| Crystal | Theory | Result |
|---|---|---|
| film of Li(110) [Im$\bar{3}$m] on W$_5$Si$_3$(101) [I4/mcm], fit 3 | r2SCAN+rVV10 | work of separation (WoS) 2.22 J/m2; d$_{min}$ (film–substrate) 2.44 Å; Φ(film) − Φ(substrate) -1.51 eV |
| film of HfSe$_3$(001) [P2$_1$/m] on Gd$_2$O$_3$(110) [Ia$\bar{3}$] | r2SCAN+rVV10 | work of separation (WoS) 0.478 J/m2; d$_{min}$ (film–substrate) 3.08 Å; interfacial dipole shift 0.410 eV |